| crystal | symmetry | functional | result |
|---|---|---|---|
| BiCeCl2O2 | P4mm | DFT-HSE06 | maximum absolute site-projected moment within Ce spheres 0.94 Bohr magnetons |
| BaCl18Nb6Y | R3 | DFT-r2SCAN | calculated band gap 0.35 eV |